{"formula": "m-HfO2", "case": "silicon–strontium defect pair (Si_Hf–Sr_Hf), charge -1, spin 1/2, about C1 symmetry, nucleus: Hf with 7 O at 2.05 to 2.23 Å, 2.16 Å from the atom with the most spin", "xc": "HSE06 hybrid DFT", "remark": "this charge is never the stable one; the isotropic part lacks core polarization", "hafnium-177 hyperfine interaction tensor eigenvalue closest to zero [MHz]": -9.11, "¹⁷⁷Hf principal hyperfine coupling constant (middle by magnitude) [MHz]": -9.27, "¹⁷⁷Hf A-tensor eigenvalue of largest magnitude [MHz]": -10.7}